First-principles data

1. monoclinic Ag1 F6 Li2 (P2₁/c): r²SCAN formation energy -1.96 eV per atom
2. Mn4Fe3S7 (Pmmn): GGA-PBEsol (remark: the magnetic order is undecided) largest atomic moment 2.05 μB, magnetisation 0.00 T, size of the spin polarisation at Fermi level 0.00 %
3. MnGeTeO6 (P312): r2SCAN+U+rVV10 formation energy -1.66 eV per atom
4. monoclinic Al1 Ba1 La1 O8 Sc2 Sr1 (Pc): r²SCAN shear modulus 69 GPa, Young's modulus 176 GPa